Calculated properties

With LDA, we obtain for wurtzite-type AlN with yttrium substituted on 16.7% of the cation sites (unstressed, disorder represented by a single Al40Y8N48 quasirandom cell) an ε11^S (static, ⊥ c) of 9.49 and an ε33^S (static) of 11.83.

Calculations on wurtzite-type AlN with lutetium substituted on 41.7% of the cation sites (unstressed, disorder represented by a single Al28Lu20N48 quasirandom cell) with r2SCAN+rVV10 yield an ε11^S (static, ⊥ c) of 9.59 and an ε33^S (static) of 12.52.

With HSE06, we obtain for wurtzite AlN alloyed with Hf at 2.08% of the metal sites and C at 2.08% of the non-metal sites (unstressed, disorder represented by a single Al47HfCN47 quasirandom cell) an ε11^S (static, ⊥ c) of 7.92 and an ε33^S (static) of 10.15.

With LDA, we obtain for wurtzite GaN with B on 4.17% of the cation sites ((0001) film at +3% biaxial strain, one quasi-random Ga46B2N48 cell) (remark: not checked against measurements) an ε11^S (static, ⊥ c) of 10.90 and an ε33^S (static) of 11.13.

With LDA, we obtain for (Li, In)-codoped w-ZnO with Li on 4.17% and In on 4.17% of cation sites (unstressed, disorder represented by a single Zn44Li2In2O48 quasirandom cell) (remark: not checked against measurements) an ε11^S (static, ⊥ c) of 9.56 and an ε33^S (static) of 10.40.

Calculations on wurtzite Zn0.67Mg0.33O with Ga on 12.5% of the cation sites and compensating vacancies on 6.25% of the cation sites (stress-free, one quasi-random Zn23Mg16Ga6O48 cell) with PBEsol (remark: not checked against measurements) yield an ε11^S (static, ⊥ c) of 7.83 and an ε33^S (static) of 10.72.

With r2SCAN+rVV10, we obtain for wurtzite-type ZnO with cadmium substituted on 41.7% of the cation sites (unstressed, disorder represented by a single Zn28Cd20O48 quasirandom cell) (remark: not checked against measurements; the gap is narrow, which makes responses unsure) an ε11^S (static, ⊥ c) of 10.47 and an ε33^S (static) of 11.21.

Calculations on wurtzite ZnS (stress-free) with PBEsol (remark: not checked against measurements) yield an ε11^S (static, ⊥ c) of 8.66, an ε33^S (static) of 9.20, an εxx^∞ (x ⊥ c) of 5.98 and an electronic dielectric constant along [0001] of 6.11.

Calculations on (Mg, Hf)-codoped w-AlN with Mg on 16.7% and Hf on 16.7% of cation sites ((0001) film, equibiaxial strain -2%, one SQS realization, cell contents Al32Mg8Hf8N48) with r2SCAN+rVV10 (remark: not checked against measurements) yield an ε11^S (static, ⊥ c) of 8.74 and an ε33^S (static) of 10.98.

With r2SCAN+rVV10, we obtain for (Li, Ga)-codoped w-ZnO with Li on 4.17% and Ga on 4.17% of cation sites (unstressed, disorder represented by a single Zn44Li2Ga2O48 quasirandom cell) (remark: not checked against measurements) an ε11^S (static, ⊥ c) of 8.64 and an ε33^S (static) of 9.47.

With HSE06, we obtain for (Li, Si)-codoped w-AlN with Li on 4.17% and Si on 8.33% of cation sites (unstressed, disorder represented by a single Al42Si4Li2N48 quasirandom cell) an ε11^S (static, ⊥ c) of 7.87 and an ε33^S (static) of 9.33.

Calculations on wurtzite-type GaN with Sc substituting 16.7% of the cations in c-axis-oriented columns (Ga40Sc8N48 periodic cell, no epitaxial constraint, relaxed lattice) with r2SCAN (remark: not checked against measurements) yield an ε11^S (static, ⊥ c) of 10.22 and an ε33^S (static) of 11.69.

Calculations on wurtzite-type Al0.67Sc0.33N with lanthanum substituted on 8.33% of the cation sites ((0001) film, equibiaxial strain -1%, one SQS realization, cell contents Al28Sc16La4N48) with LDA (remark: not checked against measurements) yield an ε11^S (static, ⊥ c) of 11.76 and an ε33^S (static) of 15.47.

Calculations on wurtzite-type Al0.75Sc0.25N with gallium substituted on 16.7% of the cation sites ((0001) film, equibiaxial strain +2%, one SQS realization, cell contents Al28Sc12Ga8N48) with r2SCAN (remark: not checked against measurements) yield an ε11^S (static, ⊥ c) of 9.76 and an ε33^S (static) of 13.28.

Calculations on wurtzite-type AlN with indium substituted on 8.33% of the cation sites ((0001) film, equibiaxial strain -2%, one SQS realization, cell contents Al44In4N48) with LDA (remark: not checked against measurements) yield an ε11^S (static, ⊥ c) of 8.08 and an ε33^S (static) of 9.45.

With r2SCAN, we obtain for wurtzite-type GaN with yttrium substituted on 33.3% of the cation sites ((0001) film, equibiaxial strain -3%, one SQS realization, cell contents Ga32Y16N48) (remark: not checked against measurements) an ε11^S (static, ⊥ c) of 11.56 and an ε33^S (static) of 13.40.